DFT results

Within r2SCAN, trigonal AlIrBaO6 [P312, #149] is found to have a lattice parameter along the a axis of 5.094 Å and a lattice parameter c of 5.683 Å.
Within MACE-MPA-0 (machine-learned potential), trigonal Os6WNb [P-3m1, #164] is found to have an E_form of -0.09 eV/atom.
Within PBEsol, Ag substituting for Mg (next to 8 Mg and 6 Zn) in Mg4Zn3 [R-3] (1 in 16) is found to have a substitution energy of -0.65 eV.
Within LDA, the tetragonal Pd2Ta(001) surface [I4/mmm, #139] (8.4 Å thick film) (remark: doubtful: it includes the strain energy of another functional's geometry) is found to have a surface energy per unit area of 2.53 J m-2.
Within HSE06, rhombohedral Y2NO [R-3m, #166] is found to have an electronic density of states near the Fermi level (within about 0.4 eV) of 0.215 states/eV per atom.
the monoclinic SnGe4Si(010) surface [Cm, #8] (hydrogen-terminated film, 4.1 Å thick) was studied in GAM, where its calculated min. direct gap equals 2.154 eV.
Within r2SCAN+rVV10, Hf substituting for Nb (site 1 of 4) in Ta2Nb7 [C2/m] (1 in 28) (remark: doubtful: it includes the strain energy of another functional's geometry) is found to have a substitution energy of 0.23 eV.
A substitutional tin impurity at the magnesium site in tetragonal Pd2YMg [P4/mmm, #123] (1 out of 8) was studied in r2SCAN, where its substitution energy equals 0.19 eV.
A (100) film of IrCaP (~8 Å thick, indexed on the ordered crystal's axes, outermost Ca replaced by La) was studied in vdW-DF-C09, where its work function equals 2.68 eV.
Within r2SCAN+SOC, hexagonal TiZrCSe [P6_3mc, #186] is found to have an electronic density of states near the Fermi level (within about 0.4 eV) of 0.282 states/eV per atom.
the tetragonal InFrO2(110) surface [I-42d, #122] (15.7 Å thick film) was studied in HISS, where its VBM depth below vacuum equals 5.82 eV.
rhombohedral AlV3Zr2 [R-3m, #166] was studied in PBEsol+DMFT, where its largest local d moment surviving at long times in the paramagnet equals 0.508 Bohr magnetons and its largest equal-time local magnetic moment of any d shell equals 1.984 Bohr magnetons.
Within r2SCAN+SOC, a substitutional germanium impurity at the carbon site in tetragonal Pt2LaB2C [I4/mmm, #139] (1 out of 5) (remark: doubtful: it includes the strain energy of another functional's geometry) is found to have a substitution energy of 2.61 eV.
Within PBEsol, L12 PdCu3 [Pm-3m] is found to have an electronic density of states near the Fermi level (within about 0.2 eV) of 0.386 states/eV per atom and an average vF of 6.897 10⁵ m/s.
Within PET-OMAD-S (machine-learned potential), monoclinic GaSi3C3N [Pm, #6] is found to have an arithmetic mean of the Voigt and Reuss shear moduli of 156.9 GPa, an isotropic Young's modulus in the Voigt–Reuss–Hill (VRH) scheme of 375.3 GPa, a ν (Hill average) of 0.196, an empirically estimated Vickers hardness of 23.69 GPa, a longitudinal sound speed in the polycrystalline material of 10.16 km/s and a polycrystalline transverse sound velocity of 6.246 km/s.
Within PBEsol, the tetragonal BiSrLi(100) surface [P4/nmm, #129] (4.8 Å thick film) is found to have a VBM depth below vacuum of 3.04 eV.
Ti substituting for Ba in Ba2CuO3 [Immm] (1 in 10) was studied in r2SCAN, where its doped-site bond distance d_avg, averaged over the 7 nearest neighbours equals 2.299 Å and its lattice volume change on a per-atom basis equals -0.544 %.
Within r2SCAN, ScUCo3Ge [P63mc] is found to have an E_form of -0.28 eV/atom.
A neutral Ti vacancy in TiMnRhSn [F-43m] (32-atom cell) was studied in r2SCAN (remark: doubtful: the moment doesn't fit the electron count, so bands are partly filled on this k-mesh), where its calculated energy gap between occupied and unoccupied states equals 0.000 eV.
Ti3MoZn2 [Cmmm] was studied in PBEsol, where its B0 equals 139 GPa.
the monoclinic In2Au6Pd(100) surface [C2/m, #12] (8.9 Å thick film) was studied in r2SCAN, where its surface energy per unit area equals 0.89 J m-2.
A substitutional silicon impurity at the carbon site in dolomite-type MgSrC2O6 (1 out of 8) was studied in GW (G₀W₀@PBEsol), where its calculated widest band gap in the vicinity of the Fermi level equals 7.278 eV and its calculated energy gap between occupied and unoccupied states equals 7.278 eV.
Within WC, a neutral Ba vacancy in Ba2ZrMoO6 [I4/mmm] (30-atom cell) is found to have an electronic density of states near the Fermi level (within about 0.4 eV) of 0.319 states/eV per atom, a DOS spin polarization near EF of 8.42 %, a total magnetic moment per cell of 0.750 Bohr magnetons and a maximum atom-resolved spin moment of 0.825 Bohr magnetons.
orthorhombic Au5Cr3 [Cmmm, #65] was studied in PET-OMat-S (machine-learned potential) (remark: not the ground state), where its mean atomic volume equals 17.2 Å3/atom.